{"compound": "O interstitial in amorphous Ga-Zn-O (Ga:Zn = 5:1)", "system": "at a site where it rests at charge 0 as a peroxide ion, with O bonded to Ga at 1.90 Å, and O bonded to Ga at 1.92 Å, Ga at 2.01 Å", "method": "DD-PBE0", "remark": "a learned potential made the glass; not checked against measurements, and a related check on crystals missed; a single hole may be bound too weakly; one site in one model", "(0/1-) thermodynamic transition level below the conduction band edge [eV]": 1.70, "(1-/2-) thermodynamic transition level below the conduction band edge [eV]": 2.59, "acceptor ionization energy (0/1-) [eV]": 2.96, "(1-/2-) thermodynamic transition level above the valence band edge [eV]": 2.06}
{"compound": "bare NiAl(110)", "system": "O atom (bonded to H and O) of intact adsorbed H2O2, coverage 1.08 per nm²", "method": "r²SCAN ΔSCF on r²SCAN+rVV10 geometries", "remark": "not checked against measurements; at best metastable, as a reacted form is lower", "O 1s BE shift from O bonded to H and O in H2O2 vapor, with the adsorbate-free surface's WF added [eV]": -4.40, "initial-state part of the O 1s shift (relative to O bonded to H and O in gaseous H2O2, after adding the adsorbate-free surface's work function) [eV]": 0.94, "final-state (screening) part of the O 1s shift (relative to O bonded to H and O in gaseous H2O2, after adding the adsorbate-free surface's work function) [eV]": -5.34}
{"compound": "orthorhombic Cu3Al", "space_group": "Pmmn", "system": "site-exchange disorder, long-range order parameter 0.75, where 1 is ordered and 0 random", "method": "DFT (PBEsol)", "mass per unit volume [g/cc]": 7.52, "volume change relative to the perfect crystal with the same number of lattice sites (uncertainty at least 0.5 percentage points) [%]": 0.8}
{"compound": "amorphous CaMgSi2O6", "system": "reaction Mg-O + H2O → Mg-OH + H-O of one molecule with one Mg-O bond, at one 1.91 Å bond picked as typical, with the attacked Mg bonded to 4 O, and the leaving O to 1 Si, 1 Mg and 1 Ca at angles of 98° and 142° to the bond", "method": "transition-state theory on r²SCAN+rVV10", "remark": "not checked against measurements; a learned potential made the glass; other bonds change too; may be several orders of magnitude too high; the search is unsure in glasses with a metal; the attacked bond doesn't fully break; no tunnelling or back reaction", "log10(r/s⁻¹) for the per-bond rate r at 25 °C and an equilibrium gas pressure of 1 bar": -14.7}
{"compound": "the product complex of the gas-phase ligand exchange Al(CH3)2Cl + SiCl4 → Al(CH3)Cl2 + SiCl3CH3", "system": "singlet", "method": "ωB97X-D3(BJ)", "Al-C bond length (bond that breaks during the reaction) [Å]": 3.84, "Mayer bond order of the reaction's scissile Al–C bond": 0.00, "Si-Cl bond length (bond that breaks during the reaction) [Å]": 3.75, "Mayer bond order of the reaction's scissile Si–Cl bond": 0.02, "Al–Cl separation for the bond created by the reaction [Å]": 2.12, "Mayer bond order of the Al–Cl bond formed in the reaction": 1.11}
{"compound": "amine-functionalized monoclinic HfO2(001) bearing 3.8 bridging NH2 and 3.8 bridging OH groups per square nanometer", "system": "surface Hf atom (bonded to 5 O and N, and to S of the adsorbate; 1.2 Å below the adsorbate-free surface's top heavy atom) beside intact adsorbed EtSH, coverage 0.95 per nm²", "method": "PBEsol ΔSCF on r²SCAN+rVV10 geometries", "remark": "its lab check passed, but had no case like this; the surface is metastable, as it has a lower form; its calibration, in a metal, may not carry over; less sure for a transition metal in a compound", "binding energy E_b of the hafnium 4f7/2 level with respect to the vacuum level of the surface without adsorbates (calibrated to one measured line) [eV]": 20.22}
{"compound": "gas-phase reaction SbMe2(NHtBu) → SbMe2 + NHtBu", "method": "a collision-limit estimate on r²SCAN-D4//PBE0-D3(BJ)", "remark": "not checked against measurements", "upper-bound log10 k(p→∞) at 200 °C, with k in s⁻¹": -5.6, "upper-bound log10 k(p→∞) at 300 °C, with k in s⁻¹": -1.2, "upper-bound log10 k(p→∞) at 400 °C, with k in s⁻¹": 1.9}
{"compound": "gas-phase reaction Ti(NHtBu)(OMe)3 → Ti(NH2)(OMe)3 + Me2C=CH2", "method": "transition-state theory on ωB97M-V//PBE0-D3(BJ)", "remark": "not checked against measurements", "common logarithm of the unimolecular rate coefficient in the high-pressure limit (s⁻¹), 200 °C": -18.7, "common logarithm of the unimolecular rate coefficient in the high-pressure limit (s⁻¹), 300 °C": -13.1, "common logarithm of the unimolecular rate coefficient in the high-pressure limit (s⁻¹), 400 °C": -9.1}
{"compound": "clean (110) facet of W", "system": "reaction Mo(NtBu)2(NMe2)2 → Mo(NtBu)2(NMe2)* + NMe2* (Mo(NtBu)2(NMe2)2 = bis(tert-butylimido)bis(dimethylamido)molybdenum) at a full inhibitor layer of aniline (bound by aniline → C6H6N* + ½ H2; 2.0 per nm²), 1.48 nm² cell", "method": "r²SCAN+rVV10", "remark": "an unconfirmed saddle", "reacting Mo-N distance at the transition state [Å]": 2.87, "reacting Mo-W distance at the transition state [Å]": 3.59, "reacting N-W distance at the transition state [Å]": 2.16}
{"compound": "gas-phase reaction Se(vinyl)2 → SeH(vinyl) + C2H2", "method": "transition-state theory on ωB97M(2)//ωB97M-V", "remark": "not checked against measurements", "common logarithm of the unimolecular rate coefficient in the high-pressure limit (s⁻¹), 200 °C": -22.8, "common logarithm of the unimolecular rate coefficient in the high-pressure limit (s⁻¹), 300 °C": -16.4, "common logarithm of the unimolecular rate coefficient in the high-pressure limit (s⁻¹), 400 °C": -11.9}
{"compound": "amorphous InGaZnO4 of low density (5.24 g/cm³)", "system": "Ga atom (bonded to 5 O; to 4 O without the defect; 3.75 Å from the defect) at interstitial H (charge -1; as a hydroxyl; nearest metals Zn at 2.6 Å, In at 2.7 Å, In at 2.7 Å, Ga at 3.0 Å and Ga at 3.3 Å)", "method": "DFT (r2SCAN)", "remark": "not checked against measurements; a learned potential made the glass; metals trap two of the electrons, and in HSE06 such forms are almost never as stable as charge +1; includes a lasting rearrangement of the glass; without the cell's charged background, about 0.2 eV higher per unit of positive charge; with the core hole its sign may differ", "initial-state Ga 1s core-level binding energy shift relative to the Ga average in the defect-free film [eV]": -0.27, "initial-state contribution to the Ga 1s binding energy shift, referenced to the same atom with no defect present [eV]": -0.33}
{"compound": "TaN(001)–amorphous SiO2–TaN(001) junction with O added at an areal density of 4.0 nm⁻²", "system": "O atom (bonded to 2 Si at 1.59 to 1.61 Å with an angle of 144°; 4.7 Å into the amorphous SiO2 from the electrode's outer plane) in a stack", "method": "PBEsol ΔSCF on r²SCAN geometries", "remark": "atoms' shifts narrowly missed their lab check; one small model of the interface; the oxide's binding energies are probably too high", "XPS binding energy of O 1s with respect to the Fermi level, calibrated to a single experimental line [eV]": 532.41}